- clean (0001) surface of ruthenium, reaction CoCp2 → C10H9Co* + H* (by C-H scission; CoCp2 = bis(cyclopentadienyl)cobalt) at a full inhibitor layer of acetylacetone (enol) (bound by Hacac → C5H7O2* + ½ H2; 2.5 per nm²), less one molecule per cell,, slab cell with a surface area of 1.57 nm²: r²SCAN+rVV10 (remark: not checked against measurements) transition-state energy relative to the separated reactants -0.95 eV, activation barrier from the adsorbed state 0.16 eV, ETS(inhibited) − ETS(uninhibited), each at its best site 0.66 eV, reaction energy to the adsorbed products, relative to the separated reactants -1.39 eV
- amorphous HfO₂ with 6.7 OH per 100 Å² of surface, reaction O-H* + HfCpCl3 → O-HfCl3* + CpH (HfCpCl3 = trichloro(cyclopentadienyl)hafnium) at a full inhibitor layer of aniline (bound by aniline + OH* → C6H6N* + H2O; 4.2 per nm²), less one molecule per cell,, slab cell with a surface area of 1.19 nm²: optB88-vdW//r²SCAN+rVV10 (remark: not checked against measurements; one patch of a glass that a learned potential made) transition-state energy relative to the separated reactants 0.49 eV, activation barrier from the adsorbed state 1.45 eV, ETS(inhibited) − ETS(uninhibited), each at its best site 1.66 eV, reaction energy to the adsorbed products, relative to the separated reactants -0.11 eV, reaction energy including product desorption, relative to the separated reactants 0.31 eV